| compound | symmetry | system | method | remark | result |
|---|---|---|---|---|---|
| SnPt3S2Se6 | P3m1 | neutral S vacancy (next to 3 Sn), 36-atom cell | PBE+D3(BJ) | doubtful: it relaxed to a cell whose proportions differ from the given one's by over 8% | N(E) within ~0.4 eV of E_F 0.184 states/eV per atom |
| L12 PtNi3 | Pm-3m | (111) surface, 10.6 Å film | DFT (PBEsol) | - | spin polarisation in the vicinity of the Fermi level -71.42 %; maximum site-projected spin moment 0.799 μ_B |
| SbGa2P2As | Imm2 | (100) surface, 5.9 Å film | DFT (PBEsol) | - | valence band maximum below the vacuum level 5.06 eV |
| orthorhombic BiSeCl | Pnma | (010) facet, d_slab = 8.3 Å | HSE06@PBE | - | valence band maximum below the vacuum level 6.47 eV |